First-principles data

Crystal  System  Method  Atomic-sphere-projected spin magnetic moment of the oxygen at 65.53 fs into the trajectory [μB]
fluorinated monoclinic HfO2(001), with 7.6 bridging F per nm²  recoil ejection of O from the surface, kick along the outward normal to the O atom, which has 2 O-Hf bonds to the surface and lies 0.21 Å below the highest atom, 1.06 nm² cell at 0 K, one trajectory after a recoil of 10.74 eV  r²SCAN molecular dynamics  1.35